[a learned potential, harmonic, on a structure that the potential relaxed and DFT didn't] BaPtPb3 (I4mm), element: Ba: lowest optical phonon at Γ (negative if imaginary) by a learned potential = 39 cm⁻¹, highest phonon at Γ without the LO shift by a learned potential = 141 cm⁻¹, lowest phonon among the waves that double the cell (negative if imaginary) by a learned potential = 22 cm⁻¹, most imaginary phonon (negative, or 0 if there is none) by a learned potential = 0 cm⁻¹, top of the phonon spectrum by a learned potential = 148 cm⁻¹, mean phonon frequency by a learned potential = 81 cm⁻¹
[a learned potential, harmonic, on a structure that the potential relaxed and DFT didn't] Zr3SeS5 (Pnma): lowest optical phonon at Γ (negative if imaginary) by a learned potential = 14 cm⁻¹, highest phonon at Γ without the LO shift by a learned potential = 417 cm⁻¹, lowest phonon among the waves that double the cell (negative if imaginary) by a learned potential = 8 cm⁻¹, most imaginary phonon (negative, or 0 if there is none) by a learned potential = 0 cm⁻¹, top of the phonon spectrum by a learned potential = 418 cm⁻¹, mean phonon frequency by a learned potential = 207 cm⁻¹